Simulation summary

| crystal | symmetry | system | functional | ¹⁷O isotropic hyperfine coupling constant [MHz] | A_dip(¹⁷O) (A∥ = A_iso + 2A_dip) [MHz] | e²qQ/h for ¹⁷O [MHz] | ∫(ρ↑ − ρ↓) dV over the atom's Voronoi cell [electrons] |
|---|---|---|---|---|---|---|---|
| monoclinic ZrO2 | P21/c | Ta on Zr's site next to a vacancy of O, charge 0, spin 1/2, on the O site with 4 Zr at a mean 2.21 Å, about C1 symmetry, nucleus: O with 1 Ta at 2.04 Å and 2 Zr at 2.07 to 2.15 Å, 2.04 Å from the atom with the most spin | PBEsol on HSE06 geometries | 1.99 | -3.78 | -1.47 | 0.049 |
| alpha-alumina | - | Mo(Al) defect, charge -1, spin 1, about C3 symmetry, nucleus: O with 3 Al at 1.80 to 2.00 Å and 1 Mo at 2.12 Å, 2.12 Å from the atom with the most spin, mean of 3 alike | DD-PBE0 on HSE06 geometries | 1.20 | -1.68 | 2.45 | 0.046 |